Calculations on YPd2Au4 [I4/mmm] with r²SCAN yield a formation energy per atom of -0.5 eV atom⁻¹. Calculations on olivine-type BeAl2O4 with r2SCAN+rVV10 yield a formation energy per atom of -3.3 eV atom⁻¹. Measurements on it find a formation enthalpy of -2301.2 kJ/mol (orthorhombic, 298 K). Calculations on Li2Ti4O9 [P-3c1] with r²SCAN yield a formation energy per atom of -3.1 eV atom⁻¹. With r²SCAN, we obtain for BiGaTeO6 [P312] a formation energy per atom of -1.5 eV atom⁻¹. Calculations on ZrSe3 [P21/m] with rev-vdW-DF2 yield a formation energy per atom of -1.1 eV atom⁻¹. With LDA, we obtain for Ba2CuGa [R3m] a formation energy per atom of -0.2 eV atom⁻¹. Calculations on Ba3Sc4O9 [R-3m] with PBE0 yield a formation energy per atom of -3.4 eV atom⁻¹. With r²SCAN, we obtain for Sc3SiTe2 [R-3m] a formation energy per atom of -1.2 eV atom⁻¹. With r²SCAN, we obtain for LiCa2CuN2 [P42/mnm] a formation energy per atom of -0.8 eV atom⁻¹. Calculations on CuFeO3 [R-3] with PBE0 yield a formation energy per atom of -1.0 eV atom⁻¹. Calculations on MgCd2Se3 [Cmc21] with HSE yield a formation energy per atom of -1.0 eV atom⁻¹. With r²SCAN, we obtain for Y3Cu2Ga9 [Immm] a formation energy per atom of -0.5 eV atom⁻¹.